Simulation summary

With r²SCAN+rVV10, we obtain for monoclinic (P21/c) HfO2 with Ce on 6.25% of the cation sites (clamped to the polar phase's (001) plane at -3% biaxial strain, in its own lowest orientation, one quasi-random Hf30Ce2O64 cell) a mean Bader charge of Ce of 2.40 e, a mean Bader charge of Hf of 2.71 e and a mean Bader charge of O of -1.34 e.